With PBEsol+SOC, we obtain for a Rh-for-Mg substitution (Rh_{Mg}) in wurtzite MgTe (P6₃mc) (on 1 of 18 sublattice sites) a net μ_spin per cell of 2.972 Bohr magnetons, a largest atomic spin magnetic moment of 1.505 Bohr magnetons and a largest absolute orbital contribution to an atom's magnetic moment of 0.242 Bohr magnetons.